| Crystal | Space group | Theory | Remark | Mixing energy relative to Pt and Ag in the Fm-3m structure [meV atom⁻¹] |
|---|---|---|---|---|
| cubic Ag3Pt | Pm-3m | revTPSS | doubtful: it includes the strain energy of another functional's geometry | 13.48 |
| tetragonal AgPt | P4/mmm | GGA-PBEsol | doubtful: the cell and its end members may not have kept one structure | 61.30 |